{"compound": "Zr_Mg-doped MgZnO₂ (Pmc2_1, 3.12% of Mg sites, 6.6×10^20 cm^-3)", "system": "ordered alloy, periodic dopants in charge state q = 0, undoped lattice parameters from r2SCAN, w/o SOC", "method": "LAK on r2SCAN geometries", "remark": "not checked against measurements", "free-electron-to-donor ratio n/N_D": 2}
{"compound": "BAs:Sn (F-43m, N_Sn = 5.7×10²⁰ cm⁻³, 1.56% of B sites)", "system": "periodically doped with neutral impurities, r2SCAN cell parameters from before doping, excluding SOC", "method": "TASK on r2SCAN geometries", "remark": "not checked against measurements", "free-electron-to-donor ratio n/N_D": 1}
{"compound": "P-4m2 phase of InAlP₂ in which silicon substitutes for 12.5% of the indium atoms (1.4×10²¹ dopants per cm³)", "system": "ordered alloy, periodic dopants in charge state q = 0, undoped lattice parameters from r2SCAN, w/o SOC", "method": "LAK on r2SCAN geometries", "remark": "not checked against measurements", "free-electron-to-donor ratio n/N_D": 1}
{"compound": "Zn-site-doped InGaZnO₄ (R3m, La/(La + Zn) = 6.25 at.%, N_La = 7.7×10²⁰ cm⁻³)", "system": "periodically doped crystal, Ga and Zn segregated by layer, neutral dopants, cell held at the pristine r2SCAN size and shape, no spin-orbit interaction", "method": "TASK on r2SCAN geometries", "remark": "not checked against measurements", "free-electron-to-donor ratio n/N_D": 1}
{"compound": "α-Ga2O3 (R-3c) with Ce on 6.25% of the Ga sites (2.6×10²¹ cm⁻³)", "system": "periodic array of neutral dopants, at the undoped r2SCAN lattice, no spin-orbit coupling", "method": "TASK on r2SCAN geometries", "remark": "not checked against measurements; one dopant per cell can't show mixed charge states; dopant states pin the Fermi level, so the carrier count is an estimate", "free-electron-to-donor ratio n/N_D": 0.04}
{"compound": "F-43m phase of BAs with Ge-for-B substitution at 3.12% of the B positions (doping level 1.1×10²¹ cm⁻³)", "system": "periodically doped with neutral impurities, r2SCAN cell parameters from before doping, excluding SOC", "method": "HSE06 on r2SCAN geometries", "remark": "not checked against measurements", "free-electron-to-donor ratio n/N_D": 1, "theoretical band gap of the pristine host [eV]": 1.825}
{"compound": "In-doped MgZnO₂ (Pmc2₁), 12.5% In_Mg, 2.6×10²¹ cm⁻³", "system": "ordered alloy, periodic dopants in charge state q = 0, undoped lattice parameters from r2SCAN, w/o SOC", "method": "HSE06 on r2SCAN geometries", "remark": "not checked against measurements", "free-electron-to-donor ratio n/N_D": 1, "theoretical band gap of the pristine host [eV]": 3.845}
{"compound": "In-site-doped InGaZnO₄ (R3m, Ge/(Ge + In) = 4 at.%, N_Ge = 4.9×10²⁰ cm⁻³)", "system": "periodically doped crystal, Ga and Zn segregated by layer, neutral dopants, cell held at the pristine r2SCAN size and shape, no spin-orbit interaction", "method": "r2SCAN", "remark": "not checked against measurements", "free-electron-to-donor ratio n/N_D": 1}